compound  symmetry  theory  lowest optical phonon at the zone centre (negative if imaginary) [cm⁻¹]  resistivity from phonons at 300 K (in the basal plane) [μΩ cm]  resistivity from phonons at 300 K (along c) [μΩ cm]  electron-phonon coupling constant λ  electrons' mean free path at 300 K [nm]
Rh<sub>2</sub>Sr<sub>2</sub>GeSi  P4mm  PBEsol  96.29  32.14  20.06  0.278  8.139